Calculated properties

Calculations on the (10-14) facet of Cr2S3O12 (R-3, rhombohedral) (top layer O, then CrO2) with r2SCAN+U yield a surface relaxation Δz of the outer O atoms (relative to the slab center, outward positive) of 0.04 Å. With r2SCAN+rVV10, we obtain for the (111) facet of SnTe (Pm-3m, cubic) (top layer half a layer of Sn, then Te) a surface relaxation Δz of the outer Sn atoms (relative to the slab center, outward positive) of -0.19 Å. Calculations on the (110) facet of MgN3H13B2 (P2_1/c, monoclinic) (top layer half a layer of H, then half a layer of H, HB, 2 H (out of H2B), half a layer of N2H4, half a layer of H, half a layer of N2H4, B (out of H2B), half a layer of H, 2 H, 2 H, MgN2, half a layer of H and MgH2) with r2SCAN+rVV10 yield a surface relaxation Δz of the outer H atoms (relative to the slab center, outward positive) of -0.28 Å. With r2SCAN+rVV10, we obtain for the (001) surface of InAsSe (Pnma) (ending in Se over In) a surface relaxation Δz of the outer Se atoms (relative to the slab center, outward positive) of 0.01 Å. Calculations on the (111) facet of Al4Mg2Si5O18 (Cccm, orthorhombic) (top layer half a layer of O, then O and Mg) with r2SCAN yield a surface relaxation Δz of the outer O atoms (relative to the slab center, outward positive) of -0.20 Å. With r2SCAN, we obtain for the (001) surface of Pr2SiO4(CN2) (P-1) (ending in ON over Pr) a surface relaxation Δz of the outer N atoms (relative to the slab center, outward positive) of -0.08 Å and a surface relaxation Δz of the outer O atoms (relative to the slab center, outward positive) of -0.01 Å. Calculations on the (001) surface of KErW2O8 (C2/c) (ending in O over O, O and O) with r2SCAN yield a surface relaxation Δz of the outer O atoms (relative to the slab center, outward positive) of 0.30 Å. Calculations on the (111) facet of L21 SnPd2Y (top layer half a layer of Sn, then Pd) with r2SCAN yield a surface relaxation Δz of the outer Sn atoms (relative to the slab center, outward positive) of -0.18 Å. With r2SCAN, we obtain for the (10-10) facet of ZnTi2C MAX phase (top layer Zn (out of Ti2Zn), then 2 Ti (out of Ti2Zn) and 2 C) a surface relaxation Δz of the outer Zn atoms (relative to the slab center, outward positive) of -1.59 Å. Calculations on the (10-11) facet of CdNa4P2 (R-3m, rhombohedral) (top layer Na, then Na and P) with r2SCAN+rVV10 yield a surface relaxation Δz of the outer Na atoms (relative to the slab center, outward positive) of -0.02 Å. With r2SCAN, we obtain for the (100) facet of In5Ag2Ba (Immm, orthorhombic) (top layer In5Ag2Ba, then In5Ag2Ba) a surface relaxation Δz of the outer Ba atoms (relative to the slab center, outward positive) of -0.03 Å and a surface relaxation Δz of the outer Ag atoms (relative to the slab center, outward positive) of -0.09 Å. Calculations on the (110) surface of BaLa4Cu4FeO13 (P4/m) (ending in half a plane of BaFeO over O) with r2SCAN yield a surface relaxation Δz of the outer Ba atoms (relative to the slab center, outward positive) of -0.33 Å, a surface relaxation Δz of the outer Fe atoms (relative to the slab center, outward positive) of -0.22 Å and a surface relaxation Δz of the outer O atoms (relative to the slab center, outward positive) of 0.69 Å. Calculations on the (100) facet of AlLiCl4 (P2_1/c, monoclinic) (top layer Cl, then Li) with r2SCAN yield a surface relaxation Δz of the outer Cl atoms (relative to the slab center, outward positive) of 0.02 Å. Calculations on the (011) surface of BaCu2Si2O7 (Pnma) (ending in O over O and Si) with r2SCAN yield a surface relaxation Δz of the outer O atoms (relative to the slab center, outward positive) of -0.36 Å. With r2SCAN, we obtain for the (010) facet of LaBN2 (P-1, triclinic) (top layer N, then N and La2B2N) a surface relaxation Δz of the outer N atoms (relative to the slab center, outward positive) of -0.40 Å. Calculations on the (010) facet of VTaO4 (P2/c, monoclinic) (top layer 2 O, then V) with r2SCAN+U yield a surface relaxation Δz of the outer O atoms (relative to the slab center, outward positive) of 0.00 Å.